Calculated properties

Task: estimate the HSE06 result for a Si DB backed by three C atoms near the 4H-SiC(1$\bar{1}$00)/SiO$_2$ interface (0.4 Å into the 4H-SiC from interface 2) (remark: one site in one model).
Answer: net spin moment (charge state -1) 0.00 μB, length of the Si atom's shortest bond, to C (charge state -1) 1.936 Å and intrinsic atomic orbital (IAO) charge of the Si atom (charge state -1) 0.33 e

Q: What does HSE06 give for an O vacancy with added N near the interface of monoclinic HfO2(001) on amorphous SiO2 (0.2 Å into the monoclinic HfO2 from interface 1) (remark: one site in one model)?
A: The net spin moment (charge state +3) is 0.00 μB, the length of the N atom's shortest bond, to O (charge state +3) is 1.194 Å and the intrinsic atomic orbital (IAO) charge of the N atom (charge state +3) is -0.16 e.